DFT results

biaxially strained (−3.0%) clean Ge(001)-(2×1), neutral Te atom on Ge's site, 1.20 nm² slab cell
functional: rev-vdW-DF2//r2SCAN+rVV10
remark: r2SCAN+rVV10 missed its lab check; its electronic state is in doubt; may include the trapping of the dopant's carrier
segregation energy from the ninth atomic layer to the third atomic layer (between the dimer rows) (negative if favourable): -0.77 eV